Computed values

ZnTeO4 [P2/c] was studied in PET-OMAD-S (machine-learned potential) (remark: without LO-TO splitting), where its maximum zone-center phonon frequency (no LO-TO splitting) equals 728 cm-1. MgRh$_{2}$PtB [P4/mmm] was studied in AM05, where its volume equals 13.6 Å^3/atom. CuIn$_{3}$P$_{2}$Se$_{2}$ [P$\bar{4}$m2] was studied in r²SCAN, where its isotropic shear modulus μ (Hill approximation) equals 28.21 GPa, its E$_{VRH}$ equals 73.92 GPa, its C$_{11}$ equals 112.5 GPa, its C$_{12}$ equals 32.44 GPa and its C$_{13}$ equals 52.57 GPa. Experimentally, ZnSnAs2 (I-42d) has a band gap of 0.73 eV (chalcopyrite, at Γ). chalcopyrite ZnSnAs2 [I-42d] was studied in evGW@r2SCAN, where its computed bandgap equals 0.67 eV.